DFT results

amorphous HfO2 surface with an OH density of 6.7 nm⁻², reaction [C4H9S]* + HfI4 → I* + [C4H9S]HfI3 at a full inhibitor layer of butanethiol (bound by BuSH + OH* → C4H9S* + H2O; 3.3 per nm²), less one molecule per cell,, A = 1.19 nm² per cell / ωB97M-V//r2SCAN+rVV10 (remark: not checked against measurements; one patch of a glass that a learned potential made) / E(separated products) − E(separated reactants): 0.17 eV
reaction CH3C(C)C(CH)(CH3)O* + O* → CH3C(C)C(C)(CH3)O* + OH* on the Ru(0001) surface / RPBE//rev-vdW-DF2 (remark: not checked against measurements) / surface reaction energy ΔE, each adsorbate in its own cell: 0.32 eV
bare Ir(111), reaction MoCl5 → MoCl4* + Cl*, 1.02 nm² cell / RPBE//r2SCAN+rVV10 (remark: not checked against measurements) / reaction energy before product desorption, relative to the separated reactants: -1.38 eV
the reaction N2* → 2 N* on Si-terminated hexagonal MoSi2(10-11) / r2SCAN+rVV10//rev-vdW-DF2 (remark: not checked against measurements; the surface itself rearranges) / surface reaction energy ΔE, each adsorbate in its own cell: -0.80 eV
the reaction AlH(Cp)* → AlH* + (Cp)* on Al/Ir-terminated IrAl(110) / RPBE//rev-vdW-DF2 (remark: this method puts whole depositions too far uphill) / surface reaction energy ΔE, each adsorbate in its own cell: 0.05 eV
m-ZrO2(-111) fluorinated to 18.0 F per nm², ligand transfer F* + AlCl(CH3)2 → Cl* + AlF(CH3)2, which hands Cl to a top Zr atom (originally bonded to 5 F and 3 O), surface area of 1.33 nm² per cell / rev-vdW-DF2//r2SCAN+rVV10 (remark: not checked against measurements; other bonds change too; the product has a lower form; the starting site has a lower form; the surface is metastable, as it has a lower form) / energy of reaction between the separated reactants and the separated products: 0.94 eV / product desorption energy: 2.04 eV
the reaction CH3CH(CH3)N* → CH3C(CH3)N* + H* on Cu(111) / RPBE//rev-vdW-DF2 (remark: not checked against measurements) / surface reaction energy ΔE, each adsorbate in its own cell: -0.04 eV
pristine W(110), reaction C6H13S* → C6H12 + SH* at a full inhibitor layer of hexanethiol (bound by HexSH → C6H13S* + ½ H2; 6.1 per nm²), A = 1.48 nm² per cell / optB88-vdW//r2SCAN+rVV10 (remark: r2SCAN+rVV10 missed its lab check on layers' densities and losses; the product isn't quite the equation's; the reference surface relaxed to a lower form) / E_rxn, adsorbed final state: 1.51 eV